Calculated properties

formula, space group, case, method, remark, result
BiSnPt2, Pmmn, -, DFT (r2SCAN), -, Vzz(Pt) -17.2 ×10²¹ V/m²; asymmetry parameter of the electric field gradient at Pt 0.10
BP (111)B (F-43m)/AgCd2GaS4 (110) (Pmn21) heterostructure, -, -, r2SCAN+rVV10 with HSE06 band edges, -, valence band offset ΔEv (positive if lower in AgCd2GaS4) 0.67 eV; conduction band offset ΔEc (positive if lower in AgCd2GaS4) 0.39 eV
SnPtO4, I41md, -, DFT (r2SCAN), -, Pt RMS displacement per axis at 0 K 0.023 angstrom; Sn RMS displacement per axis at 0 K 0.029 angstrom; O RMS displacement per axis at 0 K 0.054 angstrom
La4SiO8, Pnma, mobile electrons, r2SCAN+SOC, "The electrons are so heavy that they may hop rather than move in bands, which the calculation assumes", Seebeck coefficient α for a doping density of 1e+18/cm³ at 900 K -807 uV/K; Seebeck coefficient α for a doping density of 1e+19/cm³ at 900 K -609 uV/K; Seebeck coefficient α for a doping density of 1e+20/cm³ at 900 K -410 uV/K; Seebeck coefficient α for a doping density of 1e+21/cm³ at 900 K -210 uV/K
Dion–Jacobson Nb3Ba2CsO10, -, -, r2SCAN+SOC, -, Seebeck coefficient S of the undoped material at 900 K -726 uV/K
WRh2O6, P42/mnm, -, HSE06+SOC, -, "Seebeck coefficient S (undoped, DOS scattering, 600 K) -995 uV/K"
amorphous Bi0.7Ta0.3Ox, -, -, DFT (r2SCAN), a learned potential made the glass, dielectric constant κ (static) 30.680
Hg2RhMg2, I4/mmm, -, DFT (r2SCAN), -, Vzz(Hg) -4.21 ×10²¹ V/m²; asymmetry parameter of the electric field gradient at Hg 0.00; unsigned quadrupole coupling constant (QCC) of Hg 39.4 MHz; highest-frequency Hg NQR line 19.7 MHz
ZnNiLa4, P21/m, -, DFT (r2SCAN), -, Vzz(Ni) 6.33 ×10²¹ V/m²; asymmetry parameter of the electric field gradient at Ni 0.38; unsigned quadrupole coupling constant (QCC) of Ni 24.8 MHz; highest-frequency Ni NQR line 12.7 MHz; Vzz(Zn) 3.16 ×10²¹ V/m²; asymmetry parameter of the electric field gradient at Zn 0.33
Y2ScZn, P4mm, -, DFT (r2SCAN), -, average Bader volume per Y atom 26.6 Å³; average Bader volume per Sc atom 19.9 Å³; average Bader volume per Zn atom 29.4 Å³
BaH2SiP4O14, P-1, at 600 K, DFT (r2SCAN), -, median vg of heat-carrying phonons along the direction of lowest κ 2.0 km/s; median lifetime of phonons carrying heat along the worst-conducting direction 2.8 ps
BiSb2Te3, P-3m1, -, r2SCAN+rVV10, -, Vzz(Bi) 5.05 ×10²¹ V/m²; asymmetry parameter of the electric field gradient at Bi 0.00; unsigned quadrupole coupling constant (QCC) of Bi 51.5 MHz; highest-frequency Bi NQR line 8.58 MHz